Computed values

Formula, System, Functional, Remark, Result
the reaction MoO2Cl2* → MoO2Cl* + Cl* on Mo(110) precovered with 5.3 H per nm², 1.12 nm² cell, r2SCAN+rVV10//rev-vdW-DF2, the same calculation in rev-vdW-DF2 missed its lab check on clean surfaces' barriers, "transition-state energy relative to the gas-phase reactant -5.01 eV; transition-state energy relative to that on the clean surface, both referenced to the gas phase 0.04 eV"
SiCl₄ adsorbed on the fluorinated m-HfO₂(1̄11) surface with a surface F density of 18.3 nm⁻², molecularly adsorbed at 0.76 per nm², ωB97M-V//r2SCAN+rVV10, "not checked against measurements; the surface is metastable, as it has a lower form", "adsorption energy, defined as E(adsorbate/surface) − E(surface) − E(free adsorbate) -0.50 eV"
transition state in the aqueous cleavage of the Ge-Si bond of GeH2(SiH3)-SiH3 (a cluster model of SiGe) by two HF, "3 further explicit waters, etchant at 1 mol/L, its parts already together, direct path with no adduct; at this point: Ge-F forms, Ge-Si breaks and 4 H transfers", ωB97M-V/SMD//B3LYP-D4, -, Wiberg bond index (WBI) for the Ge-Si bond to the departing group 0.23; partial charge on the central Ge from IAO population analysis 0.57 e; IAO charge on the leaving Si 0.03 e; WBI of the forming Ge–F bond 0.43
gas-phase reaction RuCp2 + SiH(OSiH3)3 → RuHCp + Si(OSiH3)3(cyclo[CHCHCHCHCH]), second reactant: a molecular model of a hydride; surface modeled: silica, transition-state theory with Eckart tunneling on r2SCAN-D4//ωB97X-D3(BJ), "not checked against measurements; in ωB97M-V at 300 °C it's limited by the products' separation, so only an upper bound", log10(k∞/cm³ molecule⁻¹ s⁻¹) at 100 °C -53.4; log10(k∞/cm³ molecule⁻¹ s⁻¹) at 200 °C -43.6; log10(k∞/cm³ molecule⁻¹ s⁻¹) at 300 °C -37.2; log10(k∞/cm³ molecule⁻¹ s⁻¹) at 400 °C -32.7
gas-phase reaction Ta(NtBu)(NMe2)3 + NH3 → Ta(NtBu)(NH2)(NMe2)2 + HNMe2, -, ωB97M-V//PBE0-D3(BJ), not checked against measurements; the barrier from the reactants' complex may be much higher, "one-step enthalpic barrier at 298 K, measured from the isolated reactants 30.9 kJ/mol; one-step free-energy barrier at T = 298 K and p = 1 bar, measured from the isolated reactants 77 kJ/mol; one-step free-energy barrier at T = 500 K and p = 1 bar, measured from the isolated reactants 108 kJ/mol; one-step free-energy barrier at T = 700 K and p = 1 bar, measured from the isolated reactants 138 kJ/mol"
"wz-GaN:Mg,Si with 8.33% Mg and 8.33% Si as percentages of all cation sites", "(0001) film, εxx = εyy = 0%, single SQS cell (Ga₄₀Mg₄Si₄N₄₈)", r2SCAN+rVV10, not checked against measurements, cell length a 3.170 Å; c-axis lattice constant 5.159 Å
gaseous InS, name: indium monosulfide, ωB97X-D3(BJ), -, Hirshfeld partial charge on indium 0.40 e; Hirshfeld partial charge on sulfur -0.40 e; Hirshfeld atomic spin population of indium 0.49; Hirshfeld atomic spin population of sulfur 0.51
5-atom cobalt nucleus on clean WC(0001) (W-terminated), energetically preferred flat adsorption geometry, r2SCAN+rVV10, -, r_min(Co-Co) within the cluster 2.49 Å; closest contact with a surface W atom 2.41 Å; overall charge state of the cluster from Bader charge analysis -1.07 e; net spin magnetisation of the cluster by Hirshfeld partitioning 8.9 μB; adhesion energy relative to the free cluster frozen in its supported geometry (positive = bound) 14.06 eV
amorphous Al₂O₃ surface with an OH density of 7.2 nm⁻², "dicarbonyl(methylcyclopentadienyl)(nitrosyl)molybdenum adsorbed on a full inhibitor layer of acetylacetone (enol) (bound by Hacac + OH* → C5H7O2* + H2O; 3.6 per nm²), less one molecule per cell,, in-plane cell area 1.11 nm²", ωB97M-V//r2SCAN+rVV10, not checked against measurements; one patch of a glass that a learned potential made; the slab has a lower form, molecular adsorption energy (negative if bound) -0.74 eV
the reaction H2* → 2 H* on Ru(0001) precovered with 1.9 acac per nm², "1.59 nm² cell, acac: acetylacetonate", RPBE//rev-vdW-DF2, -, reverse activation barrier from the separately adsorbed products 0.64 eV; transition-state energy relative to the gas-phase reactant -0.06 eV
amorphous Ga2O3, "O atom (bonded to 3 Ga; 3.92 Å from the defect) at an O vacancy (charge 0; the missing O was bonded to 4 Ga; nearest metals Ga at 1.4 Å, Ga at 2.0 Å, Ga at 2.1 Å, Ga at 2.2 Å and Ga at 3.4 Å)", r2SCAN, such values missed their lab check; a learned potential made the glass, ¹⁷O quadrupolar coupling constant C_Q 6.78 MHz; electric-field-gradient (EFG) asymmetry η 0.34
F_i in a-In-Ga-Zn-O (In:Ga:Zn = 5:1:3), "site occupied as fluoride at defect charge -1, F bound 2.12 Å from In and 2.12 Å from Zn, electron chemical potential at the CBM, ½F₂ reference state", HSE06 (relaxed in HSE06), a learned potential made the glass; not checked against measurements; one site in one model, formation energy of the defect in the -1 charge state -3.45 eV
substrate-free film of 8 cation layers cut parallel to (100) from crystalline GeO₂ of the α-PbO₂ structure type (Pbcn), "clean slab, indexed to a 4.3 × 5.3 × 4.8 Å bulk cell", r2SCAN+rVV10, not checked against measurements; the k-mesh can miss a band edge, depth of the bulk conduction band minimum below the mean vacuum level of the two faces 6.47 eV
amorphous InGaZnO₄ with a low mass density of 5.24 g cm⁻³, "Zn atom (bonded to 4 O; 3.75 Å from the defect) at an O vacancy holding one H (charge -1; as H on metal; the missing O was bonded to 2 In and 1 Ga; nearest metals Ga at 1.8 Å, In at 2.2 Å, In at 2.5 Å, Ga at 3.2 Å and In at 3.5 Å)", LAK on r2SCAN geometries, "such values missed their lab check; a learned potential made the glass; metals trap two of the electrons, and in HSE06 such forms are almost never as stable as charge +1; includes a lasting rearrangement of the glass", zinc-67 quadrupolar coupling C_Q 26.7 MHz
"aqueous cleavage of the Zn-O bond of Zn(OH)(H2O)2-OSn(OH)3 (a cluster model of an oxide of In, Ga, Zn or Sn, such as IGZO or ITO) by water", "neat H₂O, hydrolytic route, 3 added explicit H₂O", r2SCAN-D4/SMD//B3LYP-D4, "this method missed its lab check; the change with temperature is unreliable; the metal has fewer neighbors than in many solids, so may react far more easily than its film; the metal may hold too few waters; ωB97M-V's barriers on metals are below measured ones; forms with a further bridge, which can be much lower, were left out", base-10 logarithm of the per-bond Eyring rate (s⁻¹) in neat water at 80 °C 9.2; base-10 logarithm of the per-bond Eyring rate (s⁻¹) in neat water at 160 °C 9.9
"H atom transfer from adsorbed CH₃CCH₂ to the Al-terminated θ-CuAl₂(001) surface, leaving CH₃CCH*", -, RPBE//rev-vdW-DF2, -, energy barrier for the surface reaction from the adsorbed initial state 1.15 eV